Q: What does r2SCAN+D3(BJ)-ATM+SOC give for Ru1 V2 (112̄0) (#164) (8.4 Å thick)?
A: The density of states N(E) averaged over approximately EF ± 0.2 eV is 0.927 states/eV per atom.

Task: estimate the DFT (PBEsol) result for Te substituting for S (site 2 of 3) in La3CuSiS7 (P63) (1 in 14).
Answer: energy of substitution 1.7 eV

Q: What does DFT (r2SCAN) give for In5P4Sb (I-4)?
A: The electron effective mass is 0.06 m0.

Q: What does PET-MAD-S 1.6 (machine-learned potential) give for Ga2 S5 (#87)?
A: The formation enthalpy is -0.5 eV/atom.

Task: estimate the MS-B86bl result for Ge1 Ru3 (#194).
Answer: average volume per atom 14 Å3/atom

Q: What does r2SCAN+rVV10 give for H incorporated on the O sublattice (HO) (site 2 of 4) in sodium orthogermanate (#2) (1/16 substitution)?
A: The energy of substitution is 5.7 eV.

Task: estimate the DFT (LDA) result for arsenic-site bromine in wurtzite GaAs (#186) (1 in 24) (remark: doubtful: it includes the strain energy of another functional's geometry).
Answer: energy of substitution 1.3 eV

Q: What does GW (G0W0@r2SCAN) give for niobium pentoxide (#2)?
A: The calculated energy band gap is 3.7 eV.
In the lab, Nb2O5 (phase not stated) shows a band gap of 3.4 eV (approximate).